Compound & Space group & Method & Remark & Mixing energy relative to AlCoNiCu and AlCoNiAg in the Pmmm structure [meV per atom] \\
\hline
Ag$_{3}$CuNi$_{4}$Co$_{4}$Al$_{4}$ & Immm & DFT-r2SCAN & doubtful: it includes the strain energy of another functional's geometry & 1.829 \\